{"formula": "MnLi4GeO6", "sg": "C2, No. 5", "xc": "r2SCAN+U", "manganese 3d occupation number per atom": 4.8, "normalized first moment of the occupied Mn 3d projected density of states about the VBM [eV]": -3.41, "germanium 4s occupation number per atom": 0.6, "normalized first moment of the occupied Ge 4s projected density of states about the VBM [eV]": -6.97, "germanium 4p occupation number per atom": 0.9, "normalized first moment of the occupied Ge 4p projected density of states about the VBM [eV]": -4.26}
{"formula": "K2NHS2O7", "sg": "P21/c, No. 14", "xc": "r2SCAN + SOC", "electronic band gap at the r2SCAN+SOC level [eV]": 6.20}